Computed values

| Compound | Symmetry | Case | Method | Calculated band gap [eV] |
|---|---|---|---|---|
| cubic CoRb3H6 | Fm-3m, cubic | under biaxial strain of +1.2% in the (111) plane | B1WC | 3.85 |
| orthorhombic CsO2Cl | Cmcm, orthorhombic | under biaxial strain of -3% in the (100) plane | HSE06 | 4.30 |